Zn6Ti2Sc (P6/mmm) by r2SCAN -> interband contribution to ε2 at 0.5 eV 35, interband contribution to ε2 at 0.75 eV 27, interband contribution to ε2 at 1 eV 31, interband contribution to ε2 at 1.25 eV 34, interband contribution to ε2 at 1.5 eV 23, interband contribution to ε2 at 2 eV 17